Calculated properties

At the r2SCAN meta-GGA level, a Ga8Tb3(1 1 -4) slab [C2/m, monoclinic] shows a vacuum work function of 4.11 eV.

At the r2SCAN meta-GGA level, a MoTa5(1 0 2) slab [P4/mmm, tetragonal] shows a vacuum work function of 4.44 eV.

According to r2SCAN meta-GGA, the (21-30) surface of Li2Pt [P6/mmm] has a vacuum work function of 3.18 eV.

According to r2SCAN meta-GGA, a Co7Fe3(1 0 5) slab [P4/mmm, tetragonal] has a vacuum work function of 4.88 eV.

At the r2SCAN meta-GGA level, the (001) surface of ScMo [P4/nmm] shows a vacuum work function of 2.91 eV.

At the r2SCAN meta-GGA level, a Hf6ScN(2 0 -1) slab [C2/c, monoclinic] shows a vacuum work function of 4.36 eV.

According to r2SCAN meta-GGA, a CdRhSr(0 1 1) slab [P2_1/c, monoclinic] has a vacuum work function of 2.39 eV.

At the r2SCAN meta-GGA level, an AlTaB(0 1 0) slab [Cmcm, orthorhombic] shows a vacuum work function of 3.10 eV.

At the r²SCAN+rVV10 level, a SnFe5(1 1 1) slab [Cmmm, orthorhombic] shows a vacuum work function of 4.07 eV.

According to r2SCAN meta-GGA, a Ca4Ba3(0 0 1) slab [I4/mmm, tetragonal] has a vacuum work function of 2.22 eV.

According to r2SCAN meta-GGA, a discandium carbide(0001) slab [P-3m1, trigonal] has a vacuum work function of 3.77 eV.

According to r2SCAN meta-GGA, a Ta4CN(01-13) slab [P-3m1, trigonal] has a vacuum work function of 4.15 eV.

At the r2SCAN meta-GGA level, a Mn3TaHf2(01-12) slab [P-3m1, trigonal] shows a vacuum work function of 4.43 eV.

At the r2SCAN meta-GGA level, the (001) surface of Ag8Cd [I4/mmm] shows a vacuum work function of 4.09 eV.

At the r2SCAN meta-GGA level, the (101) surface of CaRhAl4Si2 [P4/mmm] shows a vacuum work function of 3.40 eV.

At the r2SCAN meta-GGA level, the (130) surface of ScFe4Si2 [Pnnm] shows a vacuum work function of 4.32 eV.

According to r2SCAN meta-GGA, an Ag2CaGe2(1 0 3) slab [I4/mmm, tetragonal] has a vacuum work function of 4.12 eV.

According to r2SCAN meta-GGA, an Al4RhNi3(1 0 4) slab [P4/mmm, tetragonal] (treated as non-magnetic) has a vacuum work function of 4.87 eV.

According to r2SCAN meta-GGA, a SnPd5Mg2(2 0 1) slab [Pbam, orthorhombic] has a vacuum work function of 4.46 eV.

At the r²SCAN+rVV10 level, the (111) surface of Hg8Bi [P-1] shows a vacuum work function of 4.19 eV.

At the r2SCAN meta-GGA level, an Ag2Mg10Ba(1 0 1) slab [Fmmm, orthorhombic] shows a vacuum work function of 3.35 eV.

According to r2SCAN meta-GGA, an AgMg2(1 1 0) slab [I4/mmm, tetragonal] has a vacuum work function of 4.05 eV.

According to r2SCAN meta-GGA, the (111) surface of Li8SrAl4 [I4/mmm] has a vacuum work function of 3.08 eV.

According to r2SCAN meta-GGA, the (010) surface of Sc2Ni2Cd3 [Cmmm] (no spin) has a vacuum work function of 3.84 eV.

At the r2SCAN meta-GGA level, a Ti3N2(11-23) slab [R-3c, rhombohedral] shows a vacuum work function of 3.92 eV.

According to r2SCAN meta-GGA, a CoFeZr(1 2 1) slab [Imma, orthorhombic] has a vacuum work function of 3.87 eV.

At the r2SCAN meta-GGA level, the (0001) surface of La2C [R-3m] shows a vacuum work function of 3.41 eV.

At the r2SCAN meta-GGA level, an AuAgK2(0 0 1) slab [Cmcm, orthorhombic] shows a vacuum work function of 2.44 eV.

According to r2SCAN meta-GGA, the (20-21) surface of ScFe3Si2 [P6/mmm] has a vacuum work function of 4.04 eV.

According to r2SCAN meta-GGA, the (100) surface of Pd5B [P21/c] has a vacuum work function of 4.76 eV.

According to r2SCAN meta-GGA, the (122) surface of TaNb12In3 [Pmmm] has a vacuum work function of 4.00 eV.

At the r²SCAN+rVV10 level, an Al3AuNb2(11-20) slab [P6_3/mmc, hexagonal] shows a vacuum work function of 4.57 eV.